We ran DFT (PBEsol) on ordered ZrGe0.5Si0.5O4 (space group I-4, no. 82) (biaxial ε_∥ = -3%, (001) plane) and found that its relative change in the (001) interplanar spacing is 2.910 %.
When Ag4Gd3Si6 (space group I4/mmm, no. 139) is calculated with PBE+U, the E_f is -0.3 eV/atom.
We ran MACE-MPA-0 (machine-learned potential) on Ni7PdGe4Si4 (space group Pm, no. 6) ((001)-plane biaxial strain: +2.25%, cell clamped out of plane) and found that its strain energy per atom is 11.43 meV/atom and its average in-plane normal stress (+ tensile, − compressive) is 5.791 GPa.
When PdCo3GeSi3 (space group Pm, no. 6) is calculated with revPBE, the atomic volume is 13 Å3/atom.